{"compound": "(101)-oriented WPt5Zn4 surface", "space_group": "P4/mmm, tetragonal", "system": "thickness t = 5.5 Å", "method": "HSE03", "computed bandgap energy [eV]": 0.0}